At the r2SCAN level, interstitial Br in TiAl3 (space group I4/mmm) (most stable site, Br takes a site of Al and pushes that atom out, Br next to 6 Al and 3 Ti, host Al displaced off the lattice sites) shows a Br vibrational energy ħω (lowest of three modes, frozen host lattice) of 14 meV, a second-lowest of the three local vibrational mode energies of Br (host atoms fixed) of 16 meV and a highest Br vibrational frequency ħω in the rigid-lattice approximation of 22 meV.